Calculated properties

We ran r²SCAN on Au2RuO6 (C2/m) and found that its density ρ is 6.02 g/cm^3, its E_compound − E_competing phases is 90 meV/atom, its atomization energy per atom is 3.75 eV per atom and its DOS(EF) is 0.24 per eV per atom. When MnCrF7 (C2) is calculated with r2SCAN+U+rVV10, the density ρ is 3.97 g/cm^3 and the E_compound − E_competing phases is -1 meV/atom. When HfCO4 (P-1) is calculated with r2SCAN+rVV10, the density ρ is 5.42 g/cm^3, the E_compound − E_competing phases is 59 meV/atom and the atomization energy per atom is 6.86 eV per atom. We ran r²SCAN on Mg2SiO4 (P-3m1) and found that its density ρ is 3.20 g/cm^3, its E_compound − E_competing phases is 66 meV/atom and its atomization energy per atom is 5.79 eV per atom. As measured, Mg2SiO4 (forsterite, Pnma) has a density of 3.22 g/cm³ (theoretical density). We ran r²SCAN on Cs2CdGe4 (Fddd) and found that its density ρ is 4.13 g/cm^3, its E_compound − E_competing phases is 25 meV/atom and its atomization energy per atom is 2.74 eV per atom. When Si2CO6 (R-3) is calculated with r2SCAN+rVV10, the density ρ is 2.08 g/cm^3, the E_compound − E_competing phases is 30 meV/atom and the atomization energy per atom is 6.29 eV per atom. We ran r²SCAN on Y3Rh2Ge (Pnma) and found that its density ρ is 6.65 g/cm^3, its E_compound − E_competing phases is 127 meV/atom, its atomization energy per atom is 5.33 eV per atom and its DOS(EF) is 0.64 per eV per atom. We ran r²SCAN on NaMnAs (P4/nmm) and found that its density ρ is 4.13 g/cm^3 and its atomization energy per atom is 3.07 eV per atom. Experimentally, it has a density of 4.09 g/cm³ (Cu2Sb type, measured density).